{"compound": "Sr2NbN3", "space_group": "C2/c", "method": "r²SCAN", "V_zz(Nb) [×10²¹ V/m²]": -5.49, "Nb quadrupolar asymmetry parameter η_Q": 0.51, "Nb quadrupolar coupling magnitude [MHz]": 42.5, "highest Nb NQR frequency [MHz]": 6.93}
{"compound": "Sr2CaInO", "space_group": "P4/mmm", "method": "r²SCAN+rVV10", "avg. Bader charge (Sr) [e]": 1.30, "avg. Bader charge (Ca) [e]": 1.33, "avg. Bader charge (In) [e]": -2.35, "avg. Bader charge (O) [e]": -1.57}